Computed values

| Crystal | Symmetry | Method | Result |
|---|---|---|---|
| rhombohedral Sr4IrO6 | R-3c | r2SCAN meta-GGA | per-axis rms displacement of Sr atoms from equilibrium at 0 K 0.039 Å; per-axis rms displacement of Ir atoms from equilibrium at 0 K 0.026 Å; per-axis rms displacement of O atoms from equilibrium at 0 K 0.058 Å |
| NiZrTeO6 | P-31c | r²SCAN+U | per-axis rms displacement of Ni atoms from equilibrium at 0 K 0.044 Å; per-axis rms displacement of Zr atoms from equilibrium at 0 K 0.039 Å; per-axis rms displacement of Te atoms from equilibrium at 0 K 0.029 Å; per-axis rms displacement of O atoms from equilibrium at 0 K 0.054 Å |
| gamma-Mg2GeO4 | - | r2SCAN meta-GGA | per-axis rms displacement of Mg atoms from equilibrium at 0 K 0.047 Å; per-axis rms displacement of Ge atoms from equilibrium at 0 K 0.032 Å; per-axis rms displacement of O atoms from equilibrium at 0 K 0.050 Å |
| triclinic BiZrO4 | P-1 | r2SCAN meta-GGA | per-axis rms displacement of Bi atoms from equilibrium at 0 K 0.030 Å; per-axis rms displacement of Zr atoms from equilibrium at 0 K 0.034 Å; per-axis rms displacement of O atoms from equilibrium at 0 K 0.058 Å |
| monoclinic CrPS4 | C2/m | r²SCAN+rVV10 | per-axis rms displacement of Cr atoms from equilibrium at 0 K 0.044 Å; per-axis rms displacement of P atoms from equilibrium at 0 K 0.047 Å; per-axis rms displacement of S atoms from equilibrium at 0 K 0.053 Å |
| D022 TaNi3 | - | r2SCAN meta-GGA | per-axis rms displacement of Ta atoms from equilibrium at 0 K 0.027 Å; per-axis rms displacement of Ni atoms from equilibrium at 0 K 0.039 Å |
| tetragonal Na2PtH4 | I4/mmm | r2SCAN meta-GGA | per-axis rms displacement of Na atoms from equilibrium at 0 K 0.072 Å; per-axis rms displacement of Pt atoms from equilibrium at 0 K 0.038 Å; per-axis rms displacement of H atoms from equilibrium at 0 K 0.148 Å |
| monoclinic LiLaO2 | P2_1/c | r2SCAN meta-GGA | per-axis rms displacement of Li atoms from equilibrium at 0 K 0.085 Å; per-axis rms displacement of La atoms from equilibrium at 0 K 0.032 Å; per-axis rms displacement of O atoms from equilibrium at 0 K 0.060 Å |
| C40 TaSi2 | - | r2SCAN meta-GGA | per-axis rms displacement of Ta atoms from equilibrium at 0 K 0.026 Å; per-axis rms displacement of Si atoms from equilibrium at 0 K 0.046 Å |
| monoclinic InPO4·2H2O | P2_1/c | r2SCAN meta-GGA | per-axis rms displacement of In atoms from equilibrium at 0 K 0.036 Å; per-axis rms displacement of H atoms from equilibrium at 0 K 0.136 Å; per-axis rms displacement of P atoms from equilibrium at 0 K 0.041 Å; per-axis rms displacement of O atoms from equilibrium at 0 K 0.064 Å |
| cubic Ba2FeScO6 | Fm-3m | r²SCAN+U | per-axis rms displacement of Ba atoms from equilibrium at 0 K 0.033 Å; per-axis rms displacement of Fe atoms from equilibrium at 0 K 0.034 Å; per-axis rms displacement of Sc atoms from equilibrium at 0 K 0.041 Å; per-axis rms displacement of O atoms from equilibrium at 0 K 0.057 Å |
| monoclinic Cs2NaVO4 | P2_1/m | r2SCAN meta-GGA | per-axis rms displacement of Cs atoms from equilibrium at 0 K 0.047 Å; per-axis rms displacement of Na atoms from equilibrium at 0 K 0.065 Å; per-axis rms displacement of V atoms from equilibrium at 0 K 0.042 Å; per-axis rms displacement of O atoms from equilibrium at 0 K 0.070 Å |
| trigonal SrNiCoF6 | P-31c | r²SCAN+U | per-axis rms displacement of Sr atoms from equilibrium at 0 K 0.042 Å; per-axis rms displacement of Ni atoms from equilibrium at 0 K 0.043 Å; per-axis rms displacement of Co atoms from equilibrium at 0 K 0.044 Å; per-axis rms displacement of F atoms from equilibrium at 0 K 0.066 Å |
| tetragonal HfZr2Pt4Sb4 | I-42m | r2SCAN meta-GGA | per-axis rms displacement of Hf atoms from equilibrium at 0 K 0.029 Å; per-axis rms displacement of Zr atoms from equilibrium at 0 K 0.033 Å; per-axis rms displacement of Pt atoms from equilibrium at 0 K 0.030 Å; per-axis rms displacement of Sb atoms from equilibrium at 0 K 0.033 Å |
| rhombohedral K3VBr6 | R-3c | r²SCAN+U+rVV10 | per-axis rms displacement of K atoms from equilibrium at 0 K 0.069 Å; per-axis rms displacement of V atoms from equilibrium at 0 K 0.047 Å; per-axis rms displacement of Br atoms from equilibrium at 0 K 0.054 Å |
| tetragonal HfNi4P2 | P4_2/mnm | r2SCAN meta-GGA | per-axis rms displacement of Hf atoms from equilibrium at 0 K 0.031 Å; per-axis rms displacement of Ni atoms from equilibrium at 0 K 0.041 Å; per-axis rms displacement of P atoms from equilibrium at 0 K 0.044 Å |